DFT results

Q: What does HSE06+D3 give for a sheet of TiS2I2 [C2/m] (3 layers)?
A: The calculated band-gap energy is 1.71 eV.

Task: estimate the sX-LDA result for a (010) slab of orthorhombic cadmium telluride (CdTe) [Pnma, No. 62] (9.5 Å thick film).
Answer: calculated band-gap energy 1.95 eV
Measurements on bulk CdTe (F-43m) find a band gap of 1.45 eV (bulk).

Task: estimate the HSE06 hybrid DFT result for a (100) slab of tetragonal CdNa2SiSe4 [I-42m, No. 121] (11.2 Å thick film).
Answer: calculated band-gap energy 2.95 eV

Task: estimate the N12 result for a (110) slab of tetragonal Al3Pd2Co [P4/mmm, No. 123] (8.2 Å thick film).
Answer: calculated band-gap energy 0.00 eV

Q: What does r²SCAN+D3(BJ)+SOC give for a (110) slab of tetragonal tantalum diboride (TaB2) [I4_1/amd, No. 141] (11.2 Å thick film)?
A: The calculated band-gap energy is 0.00 eV.
Experiment gives bulk TaB2 (P6/mmm) a band gap of 0 eV (metallic, no gap).

Q: What does r²SCAN+SOC give for tetragonal Bi2Ca2Sr2S [I4/mmm, No. 139]?
A: The calculated band-gap energy is 0.67 eV.

Task: estimate the HISS+SOC result for monoclinic Pb4MgSe5 [C2/m, No. 12].
Answer: calculated band-gap energy 0.67 eV

Task: estimate the vdW-DF-cx result for ScTiN [Pnma].
Answer: calculated band-gap energy 0.00 eV

Task: estimate the r2SCAN meta-GGA result for triclinic Cd3MgSSe3 [P1, No. 1].
Answer: calculated band-gap energy 1.57 eV

Q: What does HSE06 hybrid DFT give for AuCuAg2 [P4/mmm]?
A: The calculated band-gap energy is 0.00 eV.

Task: estimate the DFT (PBEsol) result for monoclinic FeCrMn2Mo2 [C2/m, No. 12].
Answer: calculated band-gap energy 0.00 eV

Task: estimate the HSE06 hybrid DFT result for rhombohedral KClF6 [R-3, No. 148].
Answer: calculated band-gap energy 4.61 eV

Q: What does HSE06 hybrid DFT give for rhombohedral Ga2Zn2Pt2Mg [R-3m, No. 166]?
A: The calculated band-gap energy is 0.00 eV.

Task: estimate the DFT (PBEsol) result for a (110) slab of ZnBa (film thickness ~11 Å).
Answer: calculated band-gap energy 0.00 eV

Task: estimate the HSE06 hybrid DFT result for ZrTiN2 [I41/amd].
Answer: calculated band-gap energy 0.00 eV

Task: estimate the HSE06 hybrid DFT result for a (0001) slab of rhombohedral Mo5Ta2 [R-3m, No. 166] (19.3 Å thick film).
Answer: calculated band-gap energy 0.00 eV